Calculations on Cu8Sn [I4/mmm] with r²SCAN yield an E_form of 0.04 eV per atom.
Calculations on a dilute Cu solute in hcp Co [P63/mmc] with r²SCAN yield a solution energy of Cu of 0.45 eV, a heat of solution of copper at its solubility limit of 0.45 eV, a misfit volume of Cu of 0.6 Å^3 and a ΔH_sol(saturation) − ΔH_sol(elemental reference) of 0.00 eV.
With r²SCAN, we obtain for AcMgIn2 [Pnma] a shear modulus of elasticity of 27 GPa and a tensile modulus of 70 GPa.
Calculations on VTeS [R3m] with r²SCAN+rVV10 yield a calculated bandgap of 0.00 eV.
With r²SCAN+D4, we obtain for Er2SbCl2 [P-3m1] an elongation of the crystal's equilibrium form of 1, a flatness of the minimum-surface-energy crystal shape of 5.63, a relative area of the most exposed facet family in the Wulff construction of 72 %, an average surface energy of the equilibrium crystal shape of 0.20 J m-2, a formation energy ΔEf for a 5 nm crystallite of -1.834 eV per atom and a sphericity (Wulff construction) of 0.59.
With r²SCAN, we obtain for PrAlGe2 [P-3m1] a minimum site-exchange energy of two unlike atoms of 0.72 eV.
Calculations on Ba2NdTaO6 [Fm-3m] with r²SCAN yield an ε∞ (r2SCAN) of 4.30.
Calculations on Hf2TcPd [Fm-3m] with r²SCAN+rVV10 yield an average volume per atom of 17.4 A^3/atom.